[PET-OMat-S (machine-learned potential)] PbCdS2 [P1], neutral V_Pb (site 3 of 3), 24-site supercell, all Δμ = 0 relative to the elemental phases: defect formation energy = 1.98 eV
[r2SCAN+SOC] LaRuIn5 [P4/mmm], neutral La vacancy, 28-atom cell, from the pure elements: defect formation energy = 3.49 eV
[HSE06] Sc4Ir2Pt [R-3m], neutral V_Sc (13-fold site), 28-site supercell, all Δμ = 0 relative to the elemental phases (remark: doubtful: it includes the strain energy of another functional's geometry): defect formation energy = 3.92 eV
[r2SCAN+D3(BJ)-ATM] ZrCd3 [Pm-3m], neutral C interstitial, 32-atom cell, Cd-rich: defect formation energy = 0.24 eV
[LAK] MgZn2S3 [P31m], neutral S-on-Zn antisite (site 2 of 2), 36-atom cell, from the pure elements (remark: doubtful: it includes the strain energy of another functional's geometry): defect formation energy = 4.72 eV
[SevenNet-0 (machine-learned potential)] MgGa2HfO6 [R3], neutral Mg-on-Ga antisite (site 1 of 2), 40-atom cell, from the pure elements: defect formation energy = -0.61 eV
[r²SCAN] Mg6ZnAl [C2/m], neutral Mg_Al, 32-site supercell, all Δμ = 0 relative to the elemental phases: defect formation energy = 0.07 eV
[LDA] LaRuPd2Al4 [R-3m], neutral Al_La, 32-site supercell, all Δμ = 0 relative to the elemental phases (remark: doubtful: it includes the strain energy of another functional's geometry): defect formation energy = 3.08 eV
[PBEsol] Ba2UCu2S5 [C2/m], neutral S vacancy (site 3 of 3), 30-atom cell, from the pure elements: defect formation energy = 4.29 eV
[PBEsol] AgCu8In3 [P3m1], neutral V_Cu (site 2 of 4), 36-site supercell, all Δμ = 0 relative to the elemental phases: defect formation energy = 0.65 eV
[PET-OMAD-S (machine-learned potential)] Ta2NbCN2 [Cm], neutral Ta vacancy (site 3 of 4), 36-atom cell, from the pure elements: defect formation energy = 4.53 eV
[r2SCAN+D3(BJ)-ATM] MgSc2Al9 [P4/mmm], neutral Mg_Sc, 48-site supercell, all Δμ = 0 relative to the elemental phases: defect formation energy = 2.12 eV
[HSE06] Al2SnO5 [Cmcm], neutral V_O (next to 2 Al and 1 Sn), 48-site supercell, all Δμ = 0 relative to the elemental phases: defect formation energy = 3.80 eV
[r²SCAN] BaSn2Ge2 [I4/mmm], neutral Ge_Sn, 25-site supercell, all Δμ = 0 relative to the elemental phases: defect formation energy = 0.21 eV
[HSE06] TiMo3Se5Te3 [P1], neutral V_Mo (site 1 of 3), 24-site supercell, all Δμ = 0 relative to the elemental phases (remark: doubtful: it includes the strain energy of another functional's geometry): defect formation energy = 4.89 eV
[LDA] BaLaNO [R3m], neutral Li_i, 28-site supercell, all Δμ = 0 relative to the elemental phases (remark: doubtful: it includes the strain energy of another functional's geometry): defect formation energy = 0.49 eV
[r2SCAN+D3(BJ)] Pt2SnBi [P-6m2], neutral N_i, 32-site supercell, all Δμ = 0 relative to the elemental phases: defect formation energy = 3.03 eV
[HSE06] AlBAs2 [P1], neutral H_i, 24-site supercell, all Δμ = 0 relative to the elemental phases (remark: doubtful: it includes the strain energy of another functional's geometry): defect formation energy = 1.59 eV
[r²SCAN] Ga5AlN6 [Pmm2], neutral Ga vacancy (site 2 of 3), 48-atom cell, from the pure elements: defect formation energy = 7.42 eV
[SG4] CdHgSSe [Cm], neutral V_Se (next to 1 Cd and 3 Hg), 32-site supercell, all Δμ = 0 relative to the elemental phases (remark: doubtful: it includes the strain energy of another functional's geometry): defect formation energy = 1.56 eV
[vdW-DF2] Hf3Ge [P1], neutral V_Ge, supercell of 32 atoms, under germanium-rich conditions (remark: doubtful: it includes the strain energy of another functional's geometry): defect formation energy = 2.57 eV
[PBEsol] Pt6AuSn [P4/mmm], neutral B_i, 32-site supercell, all Δμ = 0 relative to the elemental phases: defect formation energy = -0.66 eV
[HSE06] GaBP2 [Pm], neutral Ga_B (site 1 of 3), 24-site supercell, all Δμ = 0 relative to the elemental phases (remark: doubtful: it includes the strain energy of another functional's geometry): defect formation energy = -0.70 eV
[PBEsol] HfPtPd2Te8 [P3m1], neutral V_Te (site 1 of 8), 36-site supercell, all Δμ = 0 relative to the elemental phases: defect formation energy = 1.28 eV
[r²SCAN] Ta3Mo [I4/mmm], neutral Ta-on-Mo antisite, 32-atom cell, Mo-rich: defect formation energy = 0.41 eV
[HSE06] Sr2Au [I4/mcm], neutral Sr_Au, supercell of 24 atoms, under gold-rich conditions (remark: doubtful: it includes the strain energy of another functional's geometry): defect formation energy = 3.63 eV
[HSE06] Sr3AuSn3 [P-1], neutral Au_Sn (next to 2 Sn), 28-site supercell, all Δμ = 0 relative to the elemental phases (remark: doubtful: it includes the strain energy of another functional's geometry): defect formation energy = 0.49 eV
[MACE-MPA-0 (machine-learned potential)] Ba2BiNbO6 [I4/m], neutral Nb_Bi, 40-site supercell, all Δμ = 0 relative to the elemental phases: defect formation energy = -3.00 eV
[PBEsol] In3Ga5P2As6 [P1], neutral Cu_i, 32-site supercell, all Δμ = 0 relative to the elemental phases (remark: doubtful): defect formation energy = 1.48 eV
[PBEsol+D3(BJ)] In2AlP3 [C2221], neutral P-on-Al antisite, 24-atom cell, from the pure elements (remark: doubtful: it includes the strain energy of another functional's geometry): defect formation energy = 2.88 eV
[r²SCAN] Ga5N3P2 [R3m], neutral P_Ga (site 3 of 5), 30-site supercell, all Δμ = 0 relative to the elemental phases: defect formation energy = 1.66 eV
[MACE-MPA-0 (machine-learned potential)] Mo2SSe2Te [R3m], neutral S_Te, 24-site supercell, all Δμ = 0 relative to the elemental phases (remark: doubtful: it includes the strain energy of another functional's geometry): defect formation energy = -1.17 eV